Crystal  Case  Functional  Remark  E$_B$^F(Hf 4f, solid) − E$_B$^V(Hf 4f, HfF$_4$ gas) [eV]
monoclinic HfO2(001) between TaN(001) electrodes  Hf atom (bonded to 5 O at 2.02 to 2.25 Å and 1 N at 2.20 Å; 2.4 Å into the monoclinic HfO2(001) from the electrode's outer plane) in a stack  r2SCAN ΔSCF  atoms' shifts narrowly missed their lab check; one small model of the interface; the stack has a lower, rebuilt form; a final state screened by an electron from the metal, up to 1 eV under the poorly screened one; the oxide's binding energies are probably too high  -8.43
stack of HfO$_2$ (monoclinic, (010) orientation) between TiN(001) electrodes with its oxygen content raised by 7.5 atoms/nm²  Hf atom (bonded to 6 O at 1.96 to 2.23 Å; 3.0 Å into the monoclinic HfO2(010) from the electrode's outer plane) in a stack  LAK ΔSCF on r2SCAN geometries  atoms' shifts narrowly missed their lab check; one small model of the interface; the oxide's binding energies are probably too high  -8.76
monoclinic HfO2(010) between Pt(111) electrodes  Hf atom (bonded to 7 O at 2.06 to 2.29 Å; 5.1 Å into the monoclinic HfO2(010) from the electrode's outer plane) in a stack  LAK ΔSCF on r2SCAN geometries  atoms' shifts narrowly missed their lab check; one small model of the interface; the oxide's binding energies are probably too high  -8.43